Computed values

rev-vdW-DF2 predicts that rhombohedral Bi2 Ge1 I2 (R3̄m, No. 166) has a formation energy of -0.16 eV/atom. r²SCAN predicts that HfS (P63/mmc) has a formation energy of -1.54 eV/atom. r2SCAN+rVV10 gives tetragonal Br2 K1 Mn1 O1 (P4/mbm, No. 127) a formation energy of -1.58 eV/atom. r²SCAN gives monoclinic Na2 O1 Si1 Te2 (P2₁, No. 4) a formation energy of -1.35 eV/atom.